Simulation summary

According to PBEsol ΔSCF on r²SCAN geometries, a Ti atom (bonded to 6 N at 1.84 to 2.40 Å; bonded to the added N; 0.3 Å outside the electrode's outer plane) at N on O's site (2.1 Å into the monoclinic HfO2(010) from the electrode's outer plane) in a stack of monoclinic HfO₂(010) slab contacted on both sides by TiN(001), with a surplus of 3.7 O atoms nm⁻² (remark: atoms' shifts narrowly missed their lab check; one small model of the interface) has a Ti 2p3/2 BE (vs. E_F, calibrated to one measured line) of 456.10 eV, a ΔE_B(Ti 2p) relative to the electrode-interior average without the defect of 0.67 eV, an initial-state contribution to the Ti 2p core-level shift relative to the mean line position inside the electrode without the defect of 0.28 eV and a core-hole relaxation part of the Ti 2p chemical shift with respect to the average line inside the electrode in the pristine structure of 0.39 eV.

At the PBEsol ΔSCF on r²SCAN+rVV10 geometries level, a surface Ti atom (bonded to 5 O, and to S of the adsorbate; 1.0 Å below the adsorbate-free surface's top heavy atom) beside the adsorbed product of the step H2S → SH* + H* (H2S dissociates at a bond to H) on clean rutile TiO₂(110) surface (at a coverage of 0.87/nm²) (remark: its lab check passed, but had no case like this; its calibration, in a metal, may not carry over; the product may have lower forms; less sure for a transition metal in a compound) shows a Ti 2p3/2 core ionization energy (relative to the vacuum level of the surface with no adsorbate, calibrated using one experimental peak) of 463.23 eV.

According to RPBE ΔSCF on r²SCAN+rVV10 geometries, a Ti atom (bonded to 4 Br, and to 4 Rh of the surface) of intact adsorbed TiBr4 on pristine rhodium (111) substrate (at a coverage of 1.01/nm²) (remark: its lab check passed, but had no case like this; partly dissociated, with a bond stretched by over 18%; its calibration, in a metal, may not carry over; less sure for a transition metal in a compound) has a Ti 2p3/2 binding energy (referenced to the Fermi level, calibrated to one measured line) of 454.63 eV.

According to HSE06 ΔSCF on r²SCAN+rVV10 geometries, a Ti atom (in C9H21O3Ti; bonded to 3 O, and to O of the surface) of the adsorbed product of the step O-H* + Ti(OiPr)4 → O-Ti(OiPr)3* + iPrOH on Ge(100)-(2×1), with one OH and one H on each dimer, and every OH on the same side of the row (coverage 0.78 per nm²) (remark: its lab check passed, but had no case like this; its calibration, in a metal, may not carry over; the product may have lower forms; less sure, as electrons probably drifted into a level that the hole pulls down; less sure for a transition metal in a compound) has a Ti 2p3/2 core ionization energy (relative to the vacuum level of the surface with no adsorbate, calibrated using one experimental peak) of 461.67 eV.